| Crystal | Theory | Remark | Adatom–F bond length (shortest) at the lowest-barrier diffusion transition state [angstrom] | Adatom z coordinate at the saddle point of the easiest hop, with the clean surface's topmost atom at z = 0 [angstrom] | net atomic charge from Bader analysis at the saddle of the easiest hop [e] | Magnitude of the Hirshfeld atomic spin population N↑ − N↓ of the adatom at the easiest hop's saddle point [μB] |
|---|---|---|---|---|---|---|
| single Au adatom on TiN(111) with 1 ML of F occupying the sites of the next N layer | r²SCAN+rVV10 | an idealized termination | 2.58 | 1.68 | -0.40 | 0.00 |